Calculated properties

Compound  Symmetry  Case  measured  Functional  Remark  Result
ZnTiBr6  Fm-3m  -  -  DFT (PBEsol)  without LO-TO splitting  top zone-centre optical mode 230 cm^-1
Ir5Ni2Si2Ge2  P3m1  on the lattice of Co5Ni2Si2Ge2  -  r2SCAN meta-GGA  -  electronic DOS in a window of about ±0.4 eV centered on the Fermi energy 0.524 states/eV per atom
Mn2W3Sn  Cmmm  -  -  r2SCAN meta-GGA  -  calculated electronic band gap 0.00 eV
C4H4N6S2  C2/c  at 8 GPa  -  DFT-LDA  -  hole effective mass (harmonic mean over directions) 1.775 m_0
CdCr2GeO6  R3  -  -  DFT (PBEsol)  -  mass density 6.203 g cm⁻³; mean nearest-neighbour (NN) spacing 1.948 Å; a 5.102 Å; unit cell dimension c 13.72 Å; mean distance between the germanium site and the 6 closest atoms 1.929 Å
NiAu4Cu3  Pmmm  -  -  DFT (PBEsol)  -  volume per atom 14.1 Å³/atom
elpasolite Cs2ScAgBr6  -  -  -  r2SCAN meta-GGA  -  conduction-band effective mass 0.53 m_0
bcc Fe  -  ↑↑↓ spin order  Fe (bcc, Im-3m): saturation moment per atom = 2.2 μB (0 K)  AM05  -  total magnetic moment per atom 0.73 μ_B/atom
Y2TaN3O  Immm  -  -  r2SCAN meta-GGA  -  formation energy per atom -1.97 eV atom⁻¹
CoRu2Fe  P4/mmm  -  -  PET-OMat-S (machine-learned potential)  -  C44 198.0 GPa; Hill-averaged Poisson ratio 0.205; aggregate compressional wave velocity V_P 5.928 km/s; S-wave velocity of the polycrystalline material 3.609 km/s; elastic Debye temperature θ_D 516.1 K
TiCrIrZn  F-43m  -3% uniaxial strain along [001]  -  PET-OMat-S (machine-learned potential)  -  volume per atom 14.2 Å³/atom
Ni3Ag6InSb  Cm  -  -  DFT (PBEsol)  -  volume per atom 15.7 Å³/atom
La4PtO8  Cmmm  at 1.5 GPa  -  HSE06 hybrid DFT  -  distance from oxygen to the furthest atom in its first coordination sphere 2.186 Å; volumetric strain -1.165 %
delafossite CuInO2  -  under uniaxial strain of -1% in the [1-100] direction  -  DFT-LDA  -  total energy per atom referenced to zero strain 0.547 meV per atom; tension-positive uniaxial stress -1.309 GPa
VHf2SeS5  Cm  at 3 GPa  -  rVV10+SOC  -  electronic DOS in a window of about ±0.2 eV centered on the Fermi energy 0.474 states/eV per atom; largest on-site spin moment 1.133 μB; largest orbital moment magnitude on any atom 0.021 μB
AgAl2Se4  P-42m  keeping the AgAl2Te4 lattice  -  rMS-RPBEl  -  electronic DOS in a window of about ±0.2 eV centered on the Fermi energy 0.926 states/eV per atom
Sn3S2Te4  P3m1  under uniaxial strain of +3% in the [11-20] direction  -  vdW-DF-C09  -  electronic DOS in a window of about ±0.2 eV centered on the Fermi energy 0.420 states/eV per atom
Fe2SiGe  P21  -  -  HSE06 hybrid DFT  -  largest on-site spin moment 2.314 μB
RhSnTe  P21/c  -  -  sX-LDA  -  E_onset (α = 10 μm⁻¹) 0.897 eV; reflectance (589 nm) 50.61 %; refractive index at a wavelength of 589 nm 4.461; extinction coefficient at 589 nm 2.512; refractive index at a wavelength of 193 nm 1.246; extinction coefficient at 193 nm 2.147
Ru4IrRhSi2  P-4m2  on the lattice of Fe4IrRhSi2  -  DFT (PBEsol)  -  calculated electronic band gap 0.00 eV
Nb2AuC  P63/mmc  biaxially strained by +3% in the (11-20) plane, cell otherwise fixed  -  vdW-DF-cx  -  electronic DOS in a window of about ±0.2 eV centered on the Fermi energy 0.568 states/eV per atom
BaSr2Hg4  Immm  -  -  r2SCAN meta-GGA  -  electronic DOS in a window of about ±0.2 eV centered on the Fermi energy 0.758 states/eV per atom
Cu4MnTe3Se  Cm  -  -  HSE06 hybrid DFT  -  largest on-site spin moment 4.149 μB
SnC2N2Te2  P-1  -  -  DFT-LDA  -  calculated electronic band gap 1.62 eV